First-principles data

crystal  symmetry  functional  optical dielectric constant (real part, 633 nm)  ε_2 at 633 nm
Ca2Au2AsP  P-6m2, hexagonal  DFT-r2SCAN  19  17
Nb6Pd5Au  Immm, orthorhombic  DFT-r2SCAN  -16  21
La2InAl3  Fmmm, orthorhombic  DFT-r2SCAN  3.7  16
Hf2NbAg  P4/mmm, tetragonal  DFT-r2SCAN  -3.5  16
Mg6Rh5Cu  Immm  DFT-r2SCAN  -8.7  18
Ti5MoIr6  Immm, orthorhombic  DFT-r2SCAN  16  37
Mg2Au2Zn  Immm, orthorhombic  DFT-r2SCAN  -6.5  15
YNiP  P6_3/mmc, hexagonal  DFT-r2SCAN  -1.2  12
Y2VMoSi2C  Cm, monoclinic  DFT-r2SCAN  5.5  22
Hf2ZrRh3  P-3m1  DFT-r2SCAN  -5.5  14
Y4RhSeS2  P2/m, monoclinic  DFT-r2SCAN  6.5  5.5
Sc5Cu2Ga5  C2/m, monoclinic  DFT-r2SCAN  4.0  22